At the rev-vdW-DF2 level, N2H4(ads) → NH2NH(ads) + H(ads) on acetylacetonate-covered Ir(211) (1.6 ligands/nm²) (1.82 nm² cell, acac: acetylacetonate) (remark: the layer has a lower arrangement that the search missed; the layer rearranges into a lower form than its reference; the search may have missed a lower arrangement of the layer) shows a N-H distance in the transition state (breaking bond) of 1.49 Å, a magnitude of the transition state's imaginary frequency (rigid slab) of 1022 cm-1, a net Bader charge on the adsorbate in the transition state of 0.05 e and a zero-point correction to the forward barrier of -0.24 eV.

At the rev-vdW-DF2 level, the H-transfer step from adsorbed NH2NH to the Pt(111) surface, NH2NH* → NHNH* + H* shows a N-H distance in the transition state (breaking bond) of 1.51 Å, a magnitude of the transition state's imaginary frequency (rigid slab) of 1079 cm-1, a net Bader charge on the adsorbate in the transition state of -0.11 e and a zero-point correction to the forward barrier of -0.23 eV.

According to rev-vdW-DF2, the reaction NH3* → NH2* + H* on Ru/Si-terminated CsCl-type RuSi(110) precovered with 6.2 N per nm² (slab cell with a surface area of 0.97 nm²) (remark: the surface itself rearranges) has a N-H distance in the transition state (breaking bond) of 1.48 Å, a magnitude of the transition state's imaginary frequency (rigid slab) of 1157 cm-1, a net Bader charge on the adsorbate in the transition state of -0.37 e and a zero-point correction to the forward barrier of -0.22 eV.

According to rev-vdW-DF2, the NH2* + O* → NH* + OH* step on the (0001) surface of Ti5Si3 with mixed Si/Ti termination (remark: the program warned about an electronic state; a much lower path may exist) has a N-H distance in the transition state (breaking bond) of 1.64 Å, a H-O distance in the transition state (forming bond) of 1.04 Å, a magnitude of the transition state's imaginary frequency (rigid slab) of 204 cm-1, a net Bader charge on the adsorbate in the transition state of -1.95 e and a zero-point correction to the forward barrier of -0.04 eV.

At the rev-vdW-DF2 level, the reaction N2H4* → NH2NH* + H* on Ru(0001) precovered with 1.3 DMPD per nm² (1.59 nm² cell, dmpd: 2,4-dimethylpentadienyl) shows a N-H distance in the transition state (breaking bond) of 1.50 Å, a magnitude of the transition state's imaginary frequency (rigid slab) of 1231 cm-1, a net Bader charge on the adsorbate in the transition state of -0.21 e and a zero-point correction to the forward barrier of -0.26 eV.